Calculations on trigonal Hf2SnS5Se [P3m1, No. 156] ((0001) in-plane biaxial strain of +3%) with r2SCANh yield a calculated smallest direct gap of 2.358 eV.
Calculations on tetragonal cadmium metaborate [I4/m, No. 87] (uniaxial [001] strain of -1.2%) with hybrid DFT (HSE06) yield a mean electron effective mass of 0.62 m_e.